1. ATO-type SiO2 at 355 K and 4 bar, Xe alone: VASP (PBE-TS) activation barrier for diffusion in the crystal 0.726 RT, log10 of the Henry coefficient in mmol g⁻¹ bar⁻¹ 1.45